MACE-MPA-0 (machine-learned potential) run on orthorhombic GeTe (germanium telluride) (Pnma) finished: formation enthalpy = -0.11 eV atom⁻¹ [observed: GeTe (R3m): formation enthalpy -7.8 kcal/mol (298 K)]
DFT (PBE) run on orthorhombic La4N2Se3 (Pnnm), (100) face, 14.4 Å film finished: electron affinity χ = 2.69 eV